First-principles data

the reaction HI* → H* + I* on Mo(110) precovered with 2.3 (Cp) per nm² (1.75 nm² cell) was studied in rev-vdW-DF2 (remark: the saddle is mainly another motion than the bond's breaking), where its iodine-hydrogen distance in the activated complex (bond being broken) equals 1.92 Å, its imaginary frequency of the transition state (magnitude, rigid slab) equals 147 cm⁻¹, its Bader charge on the adsorbate in the transition state (net) equals -0.38 e and its ZPE difference between transition state and initial state equals -0.04 eV.